Simulation summary

Formula, Symmetry, Case, Functional, Remark, E_mig [eV]
θ-TaN, P-6m2, "Sn migration by the vacancy mechanism, path: the lowest for long-range travel, on Ta's site, paired with a vacancy of Ta", RPBE, not checked against measurements, 3.95